Simulation summary

r²SCAN gives NiCO3 (R-3c, no. 167) (+2% strain applied along the [1-100] axis) (remark: not the ground state) a net magnetic moment μ of 0.40 μ_B/atom.
r²SCAN predicts that VAg5Zn4 (P4/mmm, no. 123) has a net magnetic moment μ of 0.21 μ_B/atom.
SOGGA predicts that Cs2LiCrH6 (P-3m1, no. 164) (AFM stacking of FM (10-10) layers) has a net magnetic moment μ of 0.00 μ_B/atom.
WC gives Co8Sn (I4/mmm, no. 139) (ferromagnetic) a net magnetic moment μ of 1.24 μ_B/atom.
DFT-LDA predicts that CoNi2In3 (P-3m1, no. 164) has a net magnetic moment μ of 0.00 μ_B/atom.
r²SCAN predicts that Rb3MnCl5 (I4/mcm, no. 140) (constrained to the Cs3MnCl5 lattice) has a net magnetic moment μ of 0.56 μ_B/atom.
v2-sregTM predicts that Cr3CP (Cmcm, no. 63) (AFM stacking of FM (100) layers) has a net magnetic moment μ of 0.00 μ_B/atom.
r²SCAN predicts that CrNi6Sn (P4/mmm) (+1% uniaxial strain along [001]) has a net magnetic moment μ of 0.27 μ_B/atom.
HLE17 predicts that Sr3Cr2S8 (R-3m, no. 166) has a net magnetic moment μ of 0.15 μ_B/atom.
r²SCAN gives MoReS3Se (P3m1) (at 2 GPa) a net magnetic moment μ of 0.14 μ_B/atom.
HSE gives antifluorite K2ReCl6 (Fm-3m, no. 225) (uniaxial [001] strain of +3%, laterally clamped) (remark: not the ground state) a net magnetic moment μ of 0.33 μ_B/atom.
DFT-LDA predicts that NpAsTe (P4/nmm) (+2% uniaxial strain along [001]) has a net magnetic moment μ of 1.19 μ_B/atom.
GGA-PBEsol predicts that MoFe3 (P63/mmc, no. 194) has a net magnetic moment μ of 0.25 μ_B/atom.
GGA-PBEsol gives Mn5Te4 (I4/m) a net magnetic moment μ of 1.00 μ_B/atom.
TASK gives MnCr2O8 (P-3, no. 147) (ferromagnetic alignment) a net magnetic moment μ of 0.27 μ_B/atom.
r²SCAN-L predicts that UCo5Si3 (P4/mmm, no. 123) ((001) biaxial strain, ε = +1.5%) has a net magnetic moment μ of 0.76 μ_B/atom.